Simulation summary

At the HSE06 level, a neutral carbon vacancy defect (next to 3 C) in C3GeSi (Cm) (calculated in a cell of 50 atoms) shows a N(E) within ~0.4 eV of EF of 0.106 states/eV per atom. According to GW (G0W0 from r2SCAN), PbZnTe2 (P3m1) has a calculated Eg^dir of 0.917 eV.